Calculated properties

With r²SCAN+D3(BJ), we obtain for a neutral sulfur vacancy (site 3 of 3) in Mo₄S₃Se₃Te₂ in Cm (24-atom simulation cell) an average displacement of first-nearest-neighbor atoms away from the defect site of -0.034 Å and a maximum host-atom displacement of 0.085 Å.
With DFT-r2SCAN, we obtain for iron at the vanadium position in WTiV₂O₈ in Cmmm (1 in every 4 substituted) a cell length a of 6.449 Å, a length of lattice vector b of 6.627 Å, a lattice parameter c of 5.948 Å, a ⟨dNN⟩ (dopant site, 6-fold coordination) of 2.024 Å and a per-atom volume change ΔV/V0 of 1.073 %.